Calculated properties

At the TM level, CrRh2Sn in I4/mmm (+2% uniaxial strain along [110]) shows a density of states N(E) averaged over approximately EF ± 0.4 eV of 0.568 states/eV per atom and a largest single-site spin moment (m_max) of 2.906 μ_B. At the DFT (r2SCAN) level, orthorhombic ScAgAl in Amm2, orthorhombic shows a density of states N(E) averaged over approximately EF ± 0.4 eV of 0.628 states/eV per atom and a max. Γ phonon freq. (computed cell) of 306.0 cm^-1. According to WC, cubic Ru4AlSn3 in Im-3m, cubic has a density of states N(E) averaged over approximately EF ± 0.4 eV of 0.293 states/eV per atom. At the DFT (LDA) level, CaAl2Ge2 in C2/m shows a density of states N(E) averaged over approximately EF ± 0.4 eV of 0.125 states/eV per atom. At the hybrid DFT (HSE06) level, tetragonal Zr6Ti4CuAg in I4/mmm, tetragonal shows a density of states N(E) averaged over approximately EF ± 0.4 eV of 0.823 states/eV per atom, a max. Γ phonon freq. (computed cell) of 233.3 cm^-1 and a Zr3Ti2Ag–Zr3Ti2Cu mixing energy (P4/mmm endmembers as reference) of 10.26 meV/atom. At the LAK level, tetragonal ordered HgSn0.5Ge0.5As2 in I-42m, tetragonal shows a density of states N(E) averaged over approximately EF ± 0.4 eV of 0.118 states/eV per atom. At the DFT (LDA) level, monoclinic Hf2SnS4TeSe in Cm, monoclinic shows a density of states N(E) averaged over approximately EF ± 0.4 eV of 0.199 states/eV per atom. At the N12 level, orthorhombic Hf6ZnAg5 in Cmm2, orthorhombic shows a density of states N(E) averaged over approximately EF ± 0.4 eV of 0.497 states/eV per atom. According to WC, Nb4MoWC2N4 in Cm has a density of states N(E) averaged over approximately EF ± 0.4 eV of 0.209 states/eV per atom. At the MS2 level, cubic Cu3Sn in Pm-3m, cubic shows a density of states N(E) averaged over approximately EF ± 0.4 eV of 0.282 states/eV per atom. According to rVV10, Ta3AlC2 MAX phase has a density of states N(E) averaged over approximately EF ± 0.4 eV of 0.190 states/eV per atom. At the DFT (r2SCAN) level, Zr4Ta3TiGe4 in I-42m shows a density of states N(E) averaged over approximately EF ± 0.4 eV of 0.486 states/eV per atom. According to DFT (LDA), hexagonal Ta4Cu3 in P6/mmm, hexagonal has a density of states N(E) averaged over approximately EF ± 0.4 eV of 0.785 states/eV per atom. At the HSEsol level, orthorhombic NaLi2Se9 in Imm2, orthorhombic shows a density of states N(E) averaged over approximately EF ± 0.4 eV of 0.216 states/eV per atom. At the hybrid DFT (HSE06) level, rhombohedral MgTaN2 in R-3m, rhombohedral shows a density of states N(E) averaged over approximately EF ± 0.4 eV of 0.217 states/eV per atom. At the DFT (r2SCAN) level, monoclinic Ca2O2Br2Cl in Cm, monoclinic shows a density of states N(E) averaged over approximately EF ± 0.4 eV of 0.371 states/eV per atom and a max. Γ phonon freq. (computed cell) of 1092 cm^-1.